Calculated properties

Calculations on an O atom (bonded to 1 In and 2 Ga; 3.08 Å from the defect) at an O vacancy (charge +2; the missing O was bonded to 1 In and 2 Ga; nearest metals Ga at 1.7 Å, Ga at 1.9 Å, In at 2.2 Å, In at 3.2 Å and Ga at 3.5 Å) in amorphous ternary oxide containing indium and gallium in a mole ratio of 1 to 2 with r²SCAN (remark: not checked against measurements; a learned potential made the glass; without the cell's charged background, about 0.2 eV higher per unit of positive charge; with the core hole its sign may differ) yield an initial-state O 1s binding-energy shift (relative to its element's mean in the defect-free film) of -0.28 eV and an initial-state O 1s binding-energy shift (relative to the same atom without the defect) of -0.09 eV.

With HSE06 ΔSCF on r2SCAN+rVV10 geometries, we obtain for a surface Ge atom (bonded to F and 5 O; 1.7 Å below the surface's top heavy atom; one of 6 alike) of fluorinated rutile GeO₂(110) with terminal and bridging F coverages of 5.6 and 5.6 nm⁻² (remark: its lab check passed, but had no case like this; a 3p hole stands in for the 3d one) a core-level Ge 3d5/2 binding energy (from the vacuum level, calibrated to one measured line) of 39.91 eV and a core-level Ge 3d5/2 binding-energy shift (relative to the substrate's own line) of -0.12 eV.